Calculated properties

At the PET-OMat-S (machine-learned potential) level, rhombohedral CsIO3 (R3m, rhombohedral) (-2.4% equibiaxial strain in (0001)) (remark: without LO-TO splitting) shows a highest-frequency Γ mode without LO–TO splitting of 737 cm⁻¹.
At the LDA level, monoclinic TaTi3P4 (C2, monoclinic) shows a DOS near EF (about ±0.2 eV) of 0.961 states/eV per atom.
At the PET-OMat-S (machine-learned potential) level, rhombohedral ordered SnS1.5Se0.25Te0.25 (R3m, rhombohedral) shows a bulk modulus B0 of 35 GPa.
According to PBEsol, orthorhombic YZnGa (Imm2, orthorhombic) (uniaxially strained by -3% along [001]) has an a-axis lattice constant of 4.387 Å, a cell length b of 7.145 Å, a unit-cell parameter c of 7.274 Å, a mass per unit volume of 6.526 g/cc, an average nearest-neighbor distance ⟨dNN⟩ of 2.648 Å and a minimum first-shell distance around Y of 2.992 Å.
At the HSE06 level, hexagonal Mg6MnAs2 (P-62m, hexagonal) (+1.5% [0001] uniaxial strain, lateral dimensions fixed) shows a net magnetization of 0.5 Bohr magnetons per atom.
At the PBEsol level, orthorhombic Ag2ZnSnS2Te2 (Aem2, orthorhombic) shows a calculated bandgap of 0.0 eV.
According to r²SCAN, ScInGaNiO6 (R3) has a net magnetization of 0.1 Bohr magnetons per atom.
At the PBEsol level, triclinic ordered ScSi0.25Ge0.75 (P-1, triclinic) (P-1 atomic arrangement with 50% mixed pairs) shows a formation energy of -0.9 eV/atom.
According to PBEsol, NaZrPO5 (C2/c) has a cell volume per atom of 13 Å³/atom.
According to r²SCAN, tetragonal USb2 (P4/nmm, tetragonal) (+1.5% [100] uniaxial strain, lateral dimensions fixed) has a net magnetization of 0.0 Bohr magnetons per atom.
According to PBEsol, FePt5 (C2/m) (+2% biaxial strain in the (100) plane) has a DOS near EF (about ±0.2 eV) of 1.118 states/eV per atom, a spin polarization near the Fermi level of -9.01 %, a maximum local spin moment of 3.148 μB, an E(ε) − E(0) of 9.886 meV per atom and a half-trace of the in-plane stress tensor (compression negative) of 5.116 GPa.
According to GW (G0W0 from r2SCAN), tetragonal MgMnSe2 (P-4m2, tetragonal) ((001) biaxial strain, ε∥ = +2%, ε⊥ = 0) has a calculated bandgap of 2.7 eV.
At the rVV10 level, C4H8N2OS (P21/c) (at 2 GPa) shows a calculated lowest direct bandgap of 2.670 eV.
According to HSE06, FrMnSb (P4/nmm) has a calculated bandgap of 1.4 eV.
At the r²SCAN level, rhombohedral Hf5Al2N3 (R-3m, rhombohedral) (uniaxially strained by +0.5% along [11-20]) shows a cell volume per atom of 15 Å³/atom.
According to SevenNet-l3i5 (machine-learned potential), cubic Ni7Si (Fm-3m, cubic) (uniaxially strained by -2.4% along [111]) has a cell volume per atom of 11 Å³/atom.